Simulation summary

Crystal; Symmetry; System; Theory; Remark; Result
hexagonal Al1 C1 V2; P63/mmc; vacancy-assisted Hf migration, on Al's site, paired with a vacancy of Al; PBEsol on r2SCAN geometries; "not checked against measurements; activation energies built on it missed their lab check"; "migration barrier (within the (001) plane) 0.88 eV; top of the highest hop in which the guest moves (above the lowest guest-vacancy pair) 0.86 eV"
GaN(0001) with Cl:Ga(top) = 3:4; -; etch step *GaCl + HF(g) → *GaCl-F + H (on 1 N) (HF splitting its H-F bond), at a site where one Ga atom starts bonded to N at 1.94, N at 1.95, N at 1.97, Cl at 2.17 Å, 1.05 nm² cell; ωB97M-V//r2SCAN+rVV10; "not checked against measurements; the polar slab has an unscreened field"; "adsorption energy before reaction (negative if bound) -0.43 eV; reaction energy (from the separated reactants to the product) 0.47 eV"
monoclinic Ga2O3; -; Re_Ga, on the Ga site with 6 O neighbours at a mean 2.00 Å, net spin 2 μB at charge +2 and 3 μB at charge +1; DFT-r2SCAN; such energies were too low in their lab check; "vertical emission energy if radiative (electron capture at charge +2) 0.96 eV; vertical photoionization energy (electron release from charge +1) 2.76 eV"
gaseous BBr3; -; name: boron tribromide; binary-encounter-Bethe (BEB) theory on G0W0 levels//ωB97X-D3(BJ); not checked against measurements; "total electron-impact ionization cross section at 100 eV 13.2 Å²; total electron-impact ionization cross section at 200 eV 9.85 Å²; total electron-impact ionization cross section at 500 eV 5.50 Å²; total electron-impact ionization cross section at 1000 eV 3.27 Å²"
zinc blende GaP; F-43m; Re_Ga, net spin 0 μB at charge 0 and 1 μB at charge -1; DD-r2SCAN + one-dimensional multiphonon theory with HSE06 coupling; "from an extrapolated curve; such values missed their lab check badly, and real capture can be far faster"; direct multiphonon capture cross-section at 300 K (electron capture at charge 0) 2.4e-17 cm²
BN; F-43m; O on N's site next to S on N's site, charge +1, spin 1/2, about Cs symmetry, nucleus: O with 3 B at 1.54 to 1.55 Å, part of the defect, 2.11 Å from the atom with the most spin; DFT-HSE06; this charge is never the stable one; "principal ¹⁷O hyperfine value (smallest in size) -194 MHz; principal ¹⁷O hyperfine value (middle in size) -195 MHz; principal ¹⁷O hyperfine value (largest in size) -224 MHz; core-polarization part of the isotropic ¹⁷O hyperfine coupling 4.25 MHz"
Pt diffusion along the coincidence interface of Cu(111) with bcc Ta(110); -; matched at 14:10 surface cells, rotated by 10.2°, Ta strained by 3.1% and -2.7%; RPBE; "the same calculation in r2SCAN missed its lab check; an idealized interface; may depend on the cell's width"; "activation energy including any defect formation (along [-101]) 1.55 eV; activation energy including any defect formation (along [1-21]) 1.55 eV; activation energy in the easiest direction minus the bulk's -0.50 eV; activation energy in the easiest direction minus the bulk's, plus the segregation energy -1.16 eV"
exit-channel complex of the gas-phase MoOCl3 + Zn(C2H5)2 → MoO(C2H5)Cl2 + Zn(C2H5)Cl ligand exchange; -; doublet; ωB97X-D3(BJ); -; "entropy at 298 K and 1 bar relative to the separated reactants -189.0 J/(mol K); Cl-Zn distance (additional bond between the two reactants) 2.35 Å; Cl-Zn Mayer bond order (additional bond between the two reactants) 0.46; total Hirshfeld charge on the first reactant's atoms -0.15 e; net spin population on the first reactant's atoms 0.96"
gaseous InH2(NMe3); -; name: dihydrido(trimethylamine)indium; binary-encounter-Bethe (BEB) theory on G0W0 levels//ωB97X-D3(BJ); not checked against measurements; "total electron-impact ionization cross section at 8 eV 0.429 Å²; total electron-impact ionization cross section at 10 eV 1.02 Å²; total electron-impact ionization cross section at 12 eV 2.02 Å²; total electron-impact ionization cross section at 15 eV 3.67 Å²; total electron-impact ionization cross section at 20 eV 7.17 Å²; total electron-impact ionization cross section at 30 eV 12.3 Å²"
hexagonal Os; P63/mmc; isolated 0.65 nm thick (0001) slab, 3 atomic layers, with 7.7 O atoms/nm² adsorbed in an ordered layer on the top face, 300 K, current along [11-20]; RPBE on rescaled r2SCAN geometries; not checked against measurements; "ballistic conductance per width 7.72 G₀/nm; ballistic conductance per cross-sectional area 0.916 ×10¹⁵ S/m²; ratio to the bulk's ballistic conductance per area 0.783; ratio to the bulk's conductivity (at the same constant relaxation time) 0.451; ratio to the clean film's ballistic conductance (along the same crystal direction) 0.623"
cubic Mo; Im-3m; randomly distributed substitutional Ru on Mo sites, 3.0 per 100 lattice sites, atoms at rest, averaged over directions; r2SCAN + Kubo-Greenwood on PBEsol geometries; -; "residual resistivity 7.2 μΩ cm; residual resistivity per defect concentration 2.4 μΩ cm per % of sites"
θ-TaN(0001), with a full layer of NH in the places of the next N; -; "C atom (in C6H18HfN3; bonded to 3 H and N; one of 6 alike) of the adsorbed product of the step N-H* + Hf(NMe2)4 → N-Hf(NMe2)3* + HNMe2, coverage 1.12 per nm²"; r2SCAN ΔSCF on r2SCAN+rVV10 geometries; "not checked against measurements; an idealized termination; the program warned about the relaxation's electronic state; the slab is probably too thin, so it may be 0.4 eV off; the product may have lower forms; the hole is probably overscreened in this small cell"; "core-level C 1s binding-energy shift (relative to C bonded to 3 H and N in gaseous Hf(NMe2)4, a mean over 8 such atoms, after adding the adsorbate-free surface's work function) -2.44 eV; final-state (screening) part of the C 1s shift (relative to C bonded to 3 H and N in gaseous Hf(NMe2)4, a mean over 8 such atoms, after adding the adsorbate-free surface's work function) -1.39 eV"
the aqueous oxidation of the Ge-Si bond of Ge(SiH3)2(OH)-SiH3 (a cluster model of SiGe) by H2O2 with F⁻; -; 3 further explicit waters, etchant at 1 mol/L, its parts already together, multistep oxidation; ωB97M-V/SMD//B3LYP-D4; "this method missed its lab check; no saddle was found, so a constrained structure stands in for it"; "Gibbs energy of the second transition state relative to the separated reactants (Ge-Si breaks, 25 °C) 28.7 kJ/mol; Gibbs energy of the third transition state relative to the separated reactants (Si-O forms and H transfer, 25 °C) 26.4 kJ/mol"
amorphous indium gallium zinc oxide with an atomic ratio of In:Ga:Zn = 2:1:2; -; "Ga atom (bonded to 5 O; 3.87 Å from the defect) at an O vacancy holding one H (charge +1; as H on metal; the missing O was bonded to 2 In and 1 Zn; nearest metals In at 2.1 Å, Zn at 2.5 Å, Zn at 2.6 Å, In at 2.7 Å and Zn at 3.2 Å)"; DFT-r2SCAN; "not checked against measurements; a learned potential made the glass; without the cell's charged background, about 0.2 eV higher per unit of positive charge; with the core hole its sign may differ"; "initial-state Ga 1s binding-energy shift (relative to its element's mean in the defect-free film) -0.31 eV; initial-state Ga 1s binding-energy shift (relative to the same atom without the defect) -0.16 eV"
bare In0.5Ga0.5As(110); -; "surface Ga atom (bonded to 3 As, and to O of the adsorbate; 0.6 Å below the adsorbate-free surface's top heavy atom) beside intact adsorbed iPrOH, coverage 0.69 per nm²"; HSE06 ΔSCF on r2SCAN+rVV10 geometries; "its lab check passed, but had no case like this; the alloy is an ordered stand-in; its calibration, in a metal, may not carry over"; core-level Ga 2p3/2 binding energy (from the vacuum level of the adsorbate-free surface, calibrated to one measured line) 1121.94 eV
shorted thin-film capacitor of wurtzite-structured Al0.67Sc0.33N(0001) with Ti-terminated TiN(111) as top and bottom electrodes; -; 8 cation planes thick, ordered alloy with zigzag chains of the rarer cation, rock-salt TiN strained to fit the film, abrupt single-domain model, with Ru in place of the metal of the electrode's first plane at its top interface, polarized away from the top interface; r2SCAN+rVV10; "the same calculation in HSE06 missed its lab check; the electrode is strained by up to 5.6%; an electrode reconstructed"; "electron barrier (interface that the polarization points away from) 1.70 eV; electron barrier (interface that the polarization points toward) 1.66 eV; hole barrier (interface that the polarization points away from) 1.63 eV; hole barrier (interface that the polarization points toward) 1.66 eV"
reaction Mo(CH3NCH2)(N(CH3)2)* → Mo(N(CH3)2)* + CH3NCH2* on Mo/Si-terminated tetragonal MoSi2(110); -; -; rev-vdW-DF2; "the saddle has no imaginary mode on a rigid slab; a much lower path may exist"; "Mo-N distance in the transition state (breaking bond) 3.06 Å; net Bader charge on the adsorbate in the transition state -1.15 e; zero-point correction to the forward barrier -0.03 eV"
a-InGaO (In:Ga = 1:5); -; O atom (neighbours Ga at 1.86 Å (which has 4 O), Ga at 1.94 Å (6 O), In at 2.13 Å (6 O)), defect-free, quenched sample 8, 1 eV broadening, energy scale calibrated to ZnO's measured peak; r2SCAN with a full core hole; "such values missed their lab check; a learned potential made the glass"; "onset of the O K-edge absorption (where the cross-section reaches 0.25 Mb) 532.03 eV; centroid of the O K-edge absorption (over 528 to 548 eV) 538.81 eV; peak energy of the O K-edge absorption (1st of 3 peaks) 534.0 eV; peak energy of the O K-edge absorption (2nd of 3 peaks) 538.0 eV; peak energy of the O K-edge absorption (3rd of 3 peaks) 544.2 eV"
alpha-quartz SiO2; P3221; Sn on Si's site next to interstitial Cu, charge +2, spin 1/2, about C1 symmetry, nucleus: Sn with 4 O at 1.86 to 2.00 Å, part of the defect, 2.98 Å from the atom with the most spin; DD-PBE0 on HSE06 geometries; the isotropic part lacks core polarization; "isotropic ¹¹⁹Sn hyperfine coupling a 26.1 MHz; axial ¹¹⁹Sn hyperfine coupling b (A∥ = a + 2b) -1.13 MHz"
amorphous Ga-Zn oxide (Ga:Zn = 1:1); -; "Ga atom (bonded to 4 O; 3.84 Å from the defect) at interstitial H (charge +1; as a hydroxyl; nearest metals Ga at 2.3 Å, Ga at 2.3 Å, Zn at 2.4 Å, Ga at 2.7 Å and Zn at 3.0 Å)"; DFT-r2SCAN; "not checked against measurements; a learned potential made the glass; includes a lasting rearrangement of the glass; without the cell's charged background, about 0.2 eV higher per unit of positive charge; with the core hole its sign may differ"; "initial-state Ga 1s binding-energy shift (relative to its element's mean in the defect-free film) -0.16 eV; initial-state Ga 1s binding-energy shift (relative to the same atom without the defect) -0.08 eV"
a free-standing (100) film of 6 cation layers cut from rutile (P42/mnm) GeO2; -; 2×2 cell, with 5 H2O taken up on each face per 51 Å² cell; r2SCAN+rVV10; this method missed its lab check; "surface energy (mean of both faces, relative to the crystal and free H2O at 0 K) -0.36 J/m2; energy change from the bare film (per H2O taken up, negative if favorable) -1.163 eV"
R-stacked bilayer MoS2 sliding from the AbA BcB to the AbA CaC configuration; -; under a vertical pressure of 0.5 GPa, sites lettered from the bottom, anions in capitals; rev-vdW-DF2; "not checked against measurements; this method probably binds layers somewhat too strongly"; "sliding barrier 19.35 meV per unit cell; sliding barrier per area 2.233 meV/Å²"
bare monoclinic HfO2(-111); -; "Cl atom (in ClOS; bonded to S, and to Hf of the surface) of reacted SOCl2 (split into ClOS (on Hf and O) and Cl (on Hf)), coverage 0.76 per nm²"; r2SCAN on r2SCAN+rVV10 geometries; other products may be lower; "Bader charge of Cl (ground state) -0.46 e; Bader charge of Cl (with the core hole, counting its charge) 0.09 e; adsorbate's gain of Bader electrons with the core hole (which overstates the charge transfer) 0.28"
rutile TiO2 with 2 Ti replaced by Zn and 4 by Ta in a supercell of 12 formula units; -; lowest arrangement found, stress-free, space group Cmmm, the ideal rutile cell's axes a ≤ b; DFT (LDA); not checked against measurements; "lattice constant a 4.621 Å; lattice constant b 4.621 Å; lattice constant c 2.986 Å; volume per formula unit 31.88 Å³; largest deviation of a cell angle from 90° 0.5 degrees"